compound; space group; method; result
HfZr3Mn8; R3m; DFT-r2SCAN; "states at the Fermi level per eV per atom of its element (Hf 5d) 0.76; states at the Fermi level per eV per atom of its element (Zr 4d) 0.77; states at the Fermi level per eV per atom of its element (Mn 3d) 0.48"
La5 Ru1 Zn2; Pbam; DFT-r2SCAN; "states at the Fermi level per eV per atom of its element (La 5d) 1.09; states at the Fermi level per eV per atom of its element (La 4f) 0.11; states at the Fermi level per eV per atom of its element (Ru 4d) 0.33; states at the Fermi level per eV per atom of its element (Zn 3d) 0.014"
YAg4Al8; I4/mmm; DFT-r2SCAN; "states at the Fermi level per eV per atom of its element (Y 4d) 0.62; states at the Fermi level per eV per atom of its element (Ag 4d) 0.055; states at the Fermi level per eV per atom of its element (Al 3p) 0.18"
DyPdSb; P63mc; DFT-r2SCAN; "states at the Fermi level per eV per atom of its element (Dy 5d) 0.13; states at the Fermi level per eV per atom of its element (Pd 4d) 0.033; states at the Fermi level per eV per atom of its element (Sb 5s) 0.003; states at the Fermi level per eV per atom of its element (Sb 5p) 0.055"
Ga4 Sc5; C2/m; DFT-r2SCAN; "states at the Fermi level per eV per atom of its element (Sc 3d) 0.82; states at the Fermi level per eV per atom of its element (Ga 4s) 0.011; states at the Fermi level per eV per atom of its element (Ga 4p) 0.24"
Ca1 Sn4 Sr2 Zn3; P-4m2; DFT-r2SCAN; "states at the Fermi level per eV per atom of its element (Sr 4d) 0.17; states at the Fermi level per eV per atom of its element (Ca 3d) 0.13; states at the Fermi level per eV per atom of its element (Zn 3d) 0.007; states at the Fermi level per eV per atom of its element (Sn 5s) 0.043; states at the Fermi level per eV per atom of its element (Sn 5p) 0.29"
Ni1 P1 Pt1; P2_1/m; DFT-r2SCAN; "states at the Fermi level per eV per atom of its element (Ni 3d) 0.43; states at the Fermi level per eV per atom of its element (Pt 5d) 0.17; states at the Fermi level per eV per atom of its element (P 3p) 0.25"
Cr1 Mo1 Zr1; Imma; DFT-r2SCAN; "states at the Fermi level per eV per atom of its element (Zr 4d) 0.55; states at the Fermi level per eV per atom of its element (Mo 4d) 0.35; states at the Fermi level per eV per atom of its element (Cr 3d) 0.52"